First-principles data

compound	case	theory	remark	result
cubic gallium(III) arsenide	Si<sub>As</sub>-H<sub>i</sub> complex, charge 0, nearly C3v symmetry, atom: the defect's H, with 1 Si and 1 Ga as neighbours	DFT (r2SCAN)	-	Si–H–Ga bond angle 178 degrees
the gas-phase reaction Sc(OSiMe3)3 → Sc(OSiMe3)2 + OSiMe3	-	r2SCAN-D4//PBE0-D3(BJ)	not checked against measurements	bond dissociation enthalpy, ΔH_298 530.4 kJ mol⁻¹
amorphous hydrogenated silicon carbonitride (a-SiCN:H) containing 21 at.% hydrogen (Si<sub>46</sub>N<sub>32</sub>C<sub>26</sub>H<sub>28</sub> model)	one CH4 molecule, bottleneck in one glass model, ring made of 7 Si, 2 C and 5 N atoms, centred 0.42 Å from the nearest unperturbed host atom, closest guest–host contact H–Si at 1.86 Å	transition-state theory on r2SCAN+rVV10	not checked against measurements; the glass is a bond-switching model; bonds of the glass change; for the intact gas, which may also react with the glass; uncertain by an order of magnitude or more; a real film may be far more permeable	log₁₀[P/(mol m⁻¹ s⁻¹ Pa⁻¹)] (that cell, dilute gas, 25 °C) -132.0; log₁₀[P/(mol m⁻¹ s⁻¹ Pa⁻¹)] (that cell, dilute gas, 200 °C) -89.1; log₁₀[P/(mol m⁻¹ s⁻¹ Pa⁻¹)] (that cell, dilute gas, 400 °C) -67.3
gas-phase ion-pair process e⁻ + CoF(OH) → CoF⁺ + OH⁻ + e⁻	-	PBE0-D3(BJ)//ωB97X-D3(BJ)	not checked against measurements	0 K thermochemical threshold energy 11.24 eV
pristine (100) surface of TiN	reaction Ru(EtCp)2 → C14H17Ru* + H* (by C-H scission, on the surface's metal atoms; Ru(EtCp)2 = bis(ethylcyclopentadienyl)ruthenium) at a full inhibitor layer of benzotriazole (bound by benzotriazole → C6H4N3* + ½ H2; 5.0 per nm²), cell footprint 1.78 nm², gas pressure set to 10 Pa	transition-state theory on r2SCAN+rVV10	not checked against measurements; from a constrained structure, not a true saddle; the final products' energy is unknown; with estimated vibrations	log10(net TOF / s⁻¹) at 150 °C, without competing reactions -52.0; log10(net TOF / s⁻¹) at 250 °C, without competing reactions -42.2; log10(net TOF / s⁻¹) at 350 °C, without competing reactions -35.6
bare Mo(110) slab	reaction GaCl3 → GaCl2* + Cl* at a full inhibitor layer of butanethiol (bound by BuSH → C4H9S* + ½ H2; 5.9 per nm²), cell footprint 1.54 nm²	r2SCAN+rVV10	not checked against measurements; other bonds change too; the inhibitors move aside, over an unknown barrier	energy of the adsorbed products relative to the separated reactants -1.07 eV
transition state for C penetration into the Si-terminated PtSi(011) surface	axes b < a < c, 1.3 C atoms/nm², between its most stable site on the surface and that up to 2.37 Å deep	rev-vdW-DF2	the saddle leads to a state with a displaced host atom	height of C relative to the top atomic plane of the clean surface -0.76 Å; shortest C–Si distance 1.86 Å; shortest C–Pt distance 2.03 Å; C Bader charge -1.48 e
gas-phase reaction MoF<sub>6</sub> + H<sub>2</sub>O<sub>2</sub> → Mo(OOH)F<sub>5</sub> + HF	-	transition-state theory with Eckart tunneling on PBE0-D3(BJ)//ωB97X-D3(BJ)	the same calculation in ωB97M-V missed its lab check on rates	log₁₀ of the rate coefficient in cm³ molecule⁻¹ s⁻¹ at 100 °C in the high-pressure limit -21.7; log₁₀ of the rate coefficient in cm³ molecule⁻¹ s⁻¹ at 200 °C in the high-pressure limit -20.1; log₁₀ of the rate coefficient in cm³ molecule⁻¹ s⁻¹ at 300 °C in the high-pressure limit -19.0; log₁₀ of the rate coefficient in cm³ molecule⁻¹ s⁻¹ at 400 °C in the high-pressure limit -18.2
4H-silicon carbide	S<sub>Si</sub>, at the k site of Si, total magnetic moment 1 μ_B for q = +1 and 0 μ_B for q = 0	DD-r2SCAN	the same atoms are lower as another defect; such values missed their lab check	lattice relaxation energy in charge state +1, starting from the relaxed structure of charge state 0 0.45 eV; Huang–Rhys factor in charge state +1, starting from the geometry of charge state 0 6.8; effective vibrational energy ħΩ of the charge +1 state along the +1/0 configuration coordinate 60 meV; lattice relaxation energy in charge state 0, starting from the relaxed structure of charge state +1 0.43 eV; Huang–Rhys factor in charge state 0, starting from the geometry of charge state +1 6.4; effective vibrational energy ħΩ of the charge 0 state along the +1/0 configuration coordinate 61 meV
a free-standing (001) film of 6 cation layers cut from non-polar orthorhombic (Pbcn) Hf0.5Zr0.5O2	indexed on a 5.0 × 5.7 × 5.2 Å cell, Hf and Zr in alternate planes, with 1 H2O taken up on each face per 28 Å² cell	r2SCAN+rVV10	not checked against measurements	tensile (+) or compressive (−) surface stress along the cell's 4.95 Å axis 0.76 N/m; surface stress τ transverse to the 4.95 Å unit-cell edge (τ > 0 tensile) -0.82 N/m; absolute value of the shear surface stress τ<sub>xy</sub> with x parallel to the 4.95 Å lattice vector 0.82 N/m
wet-etch step in which aqueous OH⁻ breaks the Ge-Si bond of the SiGe cluster model GeH(OH)<sub>2</sub>-SiH<sub>3</sub>	associative attack at 1 molar etchant, with 3 more water molecules included explicitly	ωB97M-V/C-PCM//B3LYP-D4	this method missed its lab check; the change with temperature is unreliable; ωB97M-V's barriers for Ge and SiGe are far above those from measured etch rates	per-bond log10 TST rate (rate in s⁻¹) for 1 M etchant at T = 80 °C 0.8
amorphous In-Ga oxide (In:Ga = 1:1)	O atom (bonded to 1 In and 1 Ga; to 2 In and 1 Ga without the defect; 3.52 Å from the defect) at an O vacancy (charge 0; the missing O was bonded to 4 In; nearest metals In at 1.7 Å, In at 2.1 Å, In at 2.5 Å, In at 2.6 Å and Ga at 3.8 Å)	DFT (r2SCAN)	not checked against measurements; a learned potential made the glass; includes a lasting rearrangement of the glass; with the core hole its sign may differ	initial-state ΔBE(O 1s) vs. the O mean in the defect-free film -1.13 eV; ΔE<sub>B</sub>(O 1s, initial state) with respect to the same site in the defect-free cell -0.32 eV